Task: estimate the PET-OMAD-S (machine-learned potential) result for hexagonal CSnTiZr (P-6m2).
Answer: shear modulus (VRH average) 79.91 GPa, E_VRH 198.0 GPa, elastic constant C11 227.6 GPa, elastic constant C12 75.98 GPa, elastic constant C13 73.90 GPa and elastic constant C33 233.6 GPa

Task: estimate the PET-OMat-S (machine-learned potential) result for LaTi2MgC (P4/mmm).
Answer: shear modulus (VRH average) 37.54 GPa, E_VRH 97.44 GPa, elastic constant C11 149.3 GPa, elastic constant C12 76.58 GPa, elastic constant C13 23.87 GPa and elastic constant C33 176.7 GPa

Q: What does MACE-MPA-0 (machine-learned potential) give for trigonal N2Sc3Sn2Ti (P3m1)?
A: The shear modulus (VRH average) is 72.02 GPa, the E_VRH is 176.8 GPa, the elastic constant C11 is 206.4 GPa, the elastic constant C12 is 68.81 GPa, the elastic constant C13 is 53.86 GPa and the elastic constant C33 is 207.9 GPa.

Task: estimate the SevenNet-0+D3(BJ) (machine-learned potential) result for GaTaO4 (C2/m).
Answer: shear modulus (VRH average) 59.29 GPa, E_VRH 159.6 GPa, highest phonon frequency at q = 0 for the cell used in the calculation 907.3 1/cm, Poisson's ratio from the Hill-averaged bulk and shear moduli 0.346, longitudinal sound velocity vl (polycrystalline) 6.060 km/s and transverse wave speed cT in a polycrystalline solid 2.940 km/s